DFT results

| formula | space group | system | method | remark | result |
|---|---|---|---|---|---|
| Zr$_3$HfCN$_3$ | Pm$\bar{3}$m, no. 221 | $\mathrm{N_{C}}^{0}$, 32 atoms per supercell | r²SCAN | - | density of states within about 0.4 eV of the Fermi level 0.300 states/eV per atom |
| AlIn$_2$AsSb$_2$ | Pm, no. 6 | $\mathrm{In_{Al}}^{0}$ (next to 2 As and 2 Sb), 24-atom supercell, elemental reference states | r²SCAN+SOC | doubtful: it includes the strain energy of another functional's geometry | formation energy 0.08 eV |
| Al$_3$CoRu$_2$ | P4/mmm, no. 123 | - | r²SCAN | - | density of states within about 0.2 eV of the Fermi level 0.594 states/eV per atom |
| CdCl2-type CdBr2 | R-3m | sheet, 5 layers | rev-vdW-DF2 | - | electron affinity 4.63 eV |